DFT results

a short-circuited MoSi2(110)/wurtzite AlN(0001)/MoSi2(110) capacitor (8 cation planes thick, tetragonal MoSi2 strained to fit the film, abrupt single-domain model, polarized from bottom to top, with one N vacancy in the outermost layer at the bottom interface, one per 75 Å², neutral cell, planes counted from the interface that the polarization points away from) was studied in r2SCAN+rVV10 (remark: not checked against measurements; an electrode reconstructed), where its N(EF) in cation plane 7 equals 0.0067 per eV per cation and its N(EF) in cation plane 8 equals 0.021 per eV per cation.
Within r2SCAN+rVV10, (0001)-oriented wurtzite Al0.67Sc0.33N between shorted (110)-oriented molybdenum electrodes (8 cation planes thick, ordered alloy with zigzag chains of the rarer cation, bcc Mo strained to fit the film, abrupt single-domain model, with 1/3 H added for each outermost cation at its top interface, polarized away from the top interface, planes counted from the interface that the polarization points away from) (remark: not checked against measurements) is found to have a N(EF) in cation plane 7 of 0.011 per eV per cation and a N(EF) in cation plane 8 of 0.053 per eV per cation.
a shorted capacitor of tetragonal (P4mm) PbTiO3 (001) between VN(001) electrodes (16 cation planes thick, ending in TiO2 below and PbO above, rock-salt VN strained to fit the film, abrupt single-domain model, polarized away from the top interface, planes counted from the interface that the polarization points away from) was studied in r2SCAN+rVV10 (remark: not checked against measurements; the electrode is strained by up to 5.3%), where its N(EF) in cation plane 7 equals 0.0039 per eV per cation, its N(EF) in cation plane 8 equals 0.35 per eV per cation, its N(EF) in cation plane 9 equals 0.0044 per eV per cation, its N(EF) in cation plane 10 equals 0.42 per eV per cation, its N(EF) in cation plane 11 equals 0.0055 per eV per cation and its N(EF) in cation plane 12 equals 0.55 per eV per cation.
a shorted capacitor of tetragonal (P4mm) BaTiO3 (001) between Al(001) electrodes (16 cation planes thick, ending in TiO2 below and BaO above, fcc Al strained to fit the film, started as one domain, polarized away from the top interface, planes counted from the interface that the polarization points away from) was studied in r2SCAN+rVV10 (remark: not checked against measurements; an electrode reconstructed), where its N(EF) in cation plane 7 equals 0.0045 per eV per cation, its N(EF) in cation plane 8 equals 0.37 per eV per cation, its N(EF) in cation plane 9 equals 0.0056 per eV per cation, its N(EF) in cation plane 10 equals 0.50 per eV per cation, its N(EF) in cation plane 11 equals 0.0078 per eV per cation and its N(EF) in cation plane 12 equals 0.70 per eV per cation.
a TiN(001)/P4mm-KNbO3(001)/TiN(001) capacitor under short-circuit boundary conditions (16 cation planes thick, ending in NbO2 below and KO above, rock-salt TiN strained to fit the film, started as one domain, polarized away from the top interface, planes counted from the interface that the polarization points away from) was studied in r2SCAN+rVV10 (remark: not checked against measurements; the electrode is strained by up to 6.0%), where its N(EF) in cation plane 7 equals 0.0029 per eV per cation, its N(EF) in cation plane 8 equals 0.18 per eV per cation, its N(EF) in cation plane 9 equals 0.0029 per eV per cation, its N(EF) in cation plane 10 equals 0.21 per eV per cation, its N(EF) in cation plane 11 equals 0.0037 per eV per cation and its N(EF) in cation plane 12 equals 0.30 per eV per cation.
Within r2SCAN+rVV10, a shorted capacitor of tetragonal (P4mm) PbTiO3 (001) between SrO-ended SrRuO3(001) electrodes (17 cation planes thick, ending in TiO2, cubic perovskite SrRuO3 strained to fit the film, abrupt single-domain model, with Nb in place of all the outermost cations at its top interface, polarized away from the top interface, reached by spontaneous reversal from the opposite polarity, planes counted from the interface that the polarization points away from) (remark: not checked against measurements) is found to have a N(EF) in cation plane 7 of 0.0072 per eV per cation, a N(EF) in cation plane 8 of 0.00055 per eV per cation, a N(EF) in cation plane 9 of 0.053 per eV per cation, a N(EF) in cation plane 10 of 0.0017 per eV per cation, a N(EF) in cation plane 11 of 0.18 per eV per cation and a N(EF) in cation plane 12 of 0.0032 per eV per cation.
Within r2SCAN+rVV10, a shorted Hf0.5Zr0.5O2-based FeCAP (Pca21 phase, (001) orientation) with CoSi2(001) electrodes terminated by silicon (8 cation planes thick, ordered alloy, fluorite-type CoSi2 strained to fit the film, abrupt single-domain model, polarization counted from cubic fluorite, with 1/2 O added for each outermost cation at its top interface, polarized toward the top interface, planes counted from the interface that the polarization points away from) (remark: not checked against measurements; the electrode is strained by up to 5.1%) is found to have a N(EF) in cation plane 7 of 0.0057 per eV per cation and a N(EF) in cation plane 8 of 0.091 per eV per cation.
Within r2SCAN+rVV10, a shorted metal-ferroelectric-metal structure of Pca2_1 Hf0.5Zr0.5O2(001) with Ti-terminated TiN(111) as top and bottom electrodes (8 cation planes thick, ordered alloy, rock-salt TiN strained to fit the film, abrupt single-domain model, polarization counted from cubic fluorite, with Ta in place of the metal of the electrode's first plane at its top interface, polarized toward the top interface, planes counted from the interface that the polarization points away from) (remark: not checked against measurements) is found to have a N(EF) in cation plane 7 of 0.010 per eV per cation and a N(EF) in cation plane 8 of 0.17 per eV per cation.
Within r2SCAN+rVV10, a short-circuited Mo(110)/ZrO2(001)/Mo(110) capacitor with a polar Pca2_1 film (8 cation planes thick, bcc Mo strained to fit the film, abrupt single-domain model, polarization counted from cubic fluorite, with 1 O added for each outermost cation at its top interface, polarized away from the top interface, planes counted from the interface that the polarization points away from) (remark: not checked against measurements) is found to have a N(EF) in cation plane 7 of 0.0081 per eV per cation and a N(EF) in cation plane 8 of 0.17 per eV per cation.
a shorted metal-ferroelectric-metal structure of Pca2_1 HfO2(001) with C-terminated TiC(111) as top and bottom electrodes (8 cation planes thick, rock-salt TiC strained to fit the film, single domain, polarization counted from cubic fluorite, planes counted from the interface that the polarization points away from) was studied in r2SCAN+rVV10 (remark: not checked against measurements; an electrode reconstructed; an interface reacted), where its N(EF) in cation plane 7 equals 0.0056 per eV per cation and its N(EF) in cation plane 8 equals 0.10 per eV per cation.